DFT results

PdCuGa2 (P4/mmm) was studied in DFT (r2SCAN), where its formation energy per atom equals -0.29 eV/atom.
Within DFT (r2SCAN), ZrPt5Ag2 (I4/mmm) is found to have a formation energy per atom of -0.56 eV/atom.
Al2CuAgO4 (P-6m2) was studied in RPA@r2SCAN, where its formation energy per atom equals -2.29 eV/atom.
Within PET-OMAD-S (machine-learned potential), In5AlP4Sb2 (Cm) is found to have a formation energy per atom of -0.15 eV/atom.
Within DFT (PBEsol), Mg2ScWO6 (R3) is found to have a formation energy per atom of -2.73 eV/atom.
Within MACE-MPA-0 (machine-learned potential), ZnAl2C (R-3m) is found to have a formation energy per atom of 0.05 eV/atom.
Within BLYP, ordered Sn0.375Ge0.625S (Cm) (ordered, space group Cm, 25% unlike pairs) (remark: doubtful: it includes the strain energy of another functional's geometry) is found to have a formation energy per atom of -0.28 eV/atom.
La2FeRhO6 (R-3) was studied in SOGGA, where its formation energy per atom equals -2.32 eV/atom.
Within DFT-LDA, Ba2SrInO (P4/mmm) is found to have a formation energy per atom of -1.56 eV/atom.
Within RPA@PBEsol, RuCo5 (P-62m) (remark: doubtful: it includes the strain energy of another functional's geometry) is found to have a formation energy per atom of 0.06 eV/atom.
Within WC, TaMo2CN2 (P3m1) (remark: doubtful: it includes the strain energy of another functional's geometry) is found to have a formation energy per atom of -0.62 eV/atom.
InGa4P2As3 (Imm2) was studied in DFT (PBEsol), where its formation energy per atom equals -0.30 eV/atom.